DFT results

Calculations on C6H15BrN2O4 in P2_1, No. 4 with r²SCAN+rVV10 yield a mean Bader basin volume (C) of 7.4 Å³, a mean Bader basin volume (H) of 4.8 Å³, a mean Bader basin volume (O) of 17.1 Å³, a mean Bader basin volume (N) of 12.3 Å³ and a mean Bader basin volume (Br) of 41.1 Å³.

Calculations on KCuCoBr5 in C2/c, No. 15 with HSE06 yield a computed least direct gap of 1.94 eV.

With r²SCAN+U+rVV10, we obtain for K3Na3CoBr8 in R-3m, No. 166 a nearest neighbours (Co–Br) of 2.66 Å, a nearest neighbours (Na–Br) of 2.95 Å and a nearest neighbours (K–Br) of 3.20 Å.

Calculations on Mg3RhCu2 in P4/mmm with r2SCAN yield a formation energy of -0.22 eV per atom.

Calculations on Fr3RhH6 in Fm-3m, No. 225 with r²SCAN+SOC yield a valence split off energy of 0.14 eV, a valence spin splitting of 0.00 meV, a valence spin splitting coefficient α of 0.00 eV Å, a conduction spin splitting of 0.00 meV and a conduction spin splitting coefficient α of 0.00 eV Å.

With r²SCAN+rVV10, we obtain for Sr6SbAs2P in P21/c a volume of 36.5 Å³ per atom.

With r2SCAN, we obtain for CaNiGe in P4/nmm a field gradient Vzz (Ca) of 0.14 ×10²¹ V/m², a field gradient's asymmetry (Ca) of 0.00, a quadrupole coupling size (Ca) of 0.142 MHz, a highest NQR line (Ca) of 0.030 MHz, a field gradient Vzz (Ni) of 0.33 ×10²¹ V/m² and a field gradient's asymmetry (Ni) of 0.00.

With r2SCAN, we obtain for beta-LuAlB4 a states at the Fermi level of 0.11 per eV per atom.

Calculations on Na2CaSnTe4 in P2/m, No. 10 with r²SCAN+rVV10 yield a states at Fermi level with spin-orbit coupling of 0.27 per eV per atom.

Calculations on Sc5Mg4Pt4 in I4/m, No. 87 with r2SCAN yield an absorption of a small sphere in water (400 to 700 nm) of 21 μm²/μm³ and an absorption of a small sphere in water (700 to 1350 nm) of 5.9 μm²/μm³.

Calculations on C22H26CdN4O6 in C2 with r²SCAN+rVV10 yield an elastic constant (C11) of 22.0 GPa, an elastic constant (C12) of 13.8 GPa, an elastic constant (C13) of 8.4 GPa, an elastic constant (C22) of 33.0 GPa, an elastic constant (C23) of 12.3 GPa and an elastic constant (C33) of 17.2 GPa.

With r2SCAN, we obtain for HoOs2Si2 in I4/mmm a colour CIELAB (L*) of 67, a colour CIELAB (a*) of 2, a colour CIELAB (b*) of 1 and a colour CIELAB (C*) of 2.

With r2SCAN, we obtain for Ca6AgZn5 in Cmmm a width of hyperbolic range of 0.00 eV and a mean interband ε2 from 800 to 2500 nm of 12.

With r2SCAN, we obtain for TiCuGeAs in P4/nmm, No. 129 a quadrupole coupling size (Cu) of 10.6 MHz, a highest NQR line (Cu) of 5.29 MHz, a field gradient Vzz (Ge) of -10.8 ×10²¹ V/m², a field gradient's asymmetry (Ge) of 0.00, a quadrupole coupling size (Ge) of 51.4 MHz and a highest NQR line (Ge) of 8.57 MHz.

With HSE06, we obtain for C6H9ClN2 in P-1, No. 2 a computed band gap of 4.84 eV.

Calculations on Li3MnH7 in Cm, No. 8 with r2SCAN yield a mean electron effective mass of 1.80 electron masses.